First-principles data

With r²SCAN+rVV10 on rev-vdW-DF2 geometries, we obtain for an ordered monolayer of the phosphonic acid C2H7O3P (R-PO(OH)2 → RPO3H* + H*, R = ethyl, H* on a surface anion) on bare m-HfO₂(1̄11) surface (remark: this kind of calculation missed its lab check; at one density or more, a proton has passed between the heads, so the equation gives their average form; at one density or more, protons moved, so the layer isn't quite the equation's product) a packing density with the lowest energy per molecule (out of 2.29 and 4.58) of 2.29 molecules/nm².
Calculations on an ordered monolayer of the thiol C11H24S (R-SH → RS* + ½ H2, R = undecyl) on bare Cu(111) surface with BEEF-vdW on rev-vdW-DF2 geometries (remark: this kind of calculation missed its lab check; without the metal adatoms that real thiolates bind) yield a packing density with the lowest energy per molecule (out of 3.64, 4.55 and 5.21) of 4.55 molecules/nm².